Calculated properties

Calculations on an O vacancy near the interface of HfO2/SiO2 on Si0.5Ge0.5(001) strained to Si (0.3 Å into the Si0.5Ge0.5 from interface 1, the upper (001) face of Si0.5Ge0.5 against SiO2, total charge 0, reaction: Si-Si + HF → Si-F + H-Si) with r2SCAN+rVV10 (remark: one path at one site in one model; an end point may not be fully relaxed; more than one step, with one saddle converged; the path dips below its start; not checked against measurements) yield a forward activation energy of 0.96 eV.